Compound  Space group  Theory  Result  experimental value
cubic holmium cadmium telluride Ho<sub>2</sub>CdTe<sub>4</sub>  Fd-3m, cubic  DFT-r2SCAN  ρ 6.42 g/cm^3; decomposition energy (negative if stable) 16 meV/atom  -
trigonal calcium magnesium antimonide CaMg<sub>2</sub>Sb<sub>2</sub>  P-3m1, trigonal  DFT-r2SCAN  ρ 3.87 g/cm^3; decomposition energy (negative if stable) -97 meV/atom  density = 3.95 g/cm³ (Al2CaSi2 type, direct density measurement)
tetragonal barium dysprosium zinc oxide Ba<sub>5</sub>Dy<sub>8</sub>Zn<sub>4</sub>O<sub>21</sub>  I4/m, tetragonal  PBE0  ρ 7.97 g/cm^3; decomposition energy (negative if stable) 0 meV/atom  -
orthorhombic tantalum aluminum boride TaAlB  Cmcm, orthorhombic  DFT-r2SCAN  ρ 9.73 g/cm^3; decomposition energy (negative if stable) 58 meV/atom; cohesive energy 6.46 eV/atom; electronic density of states at the Fermi level N(E<sub>F</sub>) 0.32 per eV per atom  -